orthorhombic antipolar Hf₀.₅Zr₀.₅O₂ (space group No. 61, Pbca) containing strontium on 6.25% of its cation sites and charge-balancing oxygen vacancies on 3.12% of its O sites, epitaxially strained to the (111) plane of the polar phase at +2% biaxial strain, in its own lowest-energy orientation, single Hf₁₅Zr₁₅Sr₂O₆₂ SQS by r2SCAN+rVV10 → average effective coordination number of Sr 6.6, mean bond distance of Sr to its bonded neighbours 2.505 angstrom, average effective coordination number of Hf 6.6, mean bond distance of Hf to its bonded neighbours 2.136 angstrom, average effective coordination number of Zr 6.4, mean bond distance of Zr to its bonded neighbours 2.150 angstrom